DFT results

With DFT-PBEsol, we obtain for a neutral Sr interstitial in SrPb2F6 [Immm] (36-atom cell, from the pure elements) an E_f of -0.76 eV. With DFT-r2SCAN, we obtain for an Y_Sr^{0} center in SrYGa [P4/nmm, No. 129] (24-atom supercell, referenced to the pure elements) an E_f of 0.50 eV. With PET-OMAD-S (machine-learned potential), we obtain for a C_Si^{0} center (site 1 of 2) in MoSi2C3 [P63mc, No. 186] (48-atom supercell, referenced to the pure elements) an E_f of 3.43 eV. With DFT-r2SCAN, we obtain for a neutral Se-on-S antisite (site 2 of 4) in Pb4S3Se [P-1] (32-atom cell, from the pure elements) an E_f of 0.06 eV. Calculations on a V_Ga^{0} center (site 1 of 3) in Y2IrNi3Ga4 [P-4m2, No. 115] (30-atom supercell, referenced to the pure elements) with DFT-PBEsol yield an E_f of 1.72 eV. Calculations on a V_Rh^{0} center in Sr2Rh2GeSi [P4mm, No. 99] (24-atom supercell, referenced to the pure elements) with SevenNet-l3i5 (machine-learned potential) (remark: doubtful: it relaxed to a cell whose proportions differ from the given one's by over 8%) yield an E_f of 2.15 eV. Calculations on a Rh_i^{0} center in YRhAu2 [I4/mmm, No. 139] (36-atom supercell, referenced to the pure elements) with DFT-PBEsol yield an E_f of 3.82 eV. With PET-OMat-S (machine-learned potential), we obtain for a neutral Hf vacancy (site 3 of 4) in Hf4Zr4C7N [Cm] (48-atom cell, from the pure elements) an E_f of 8.99 eV.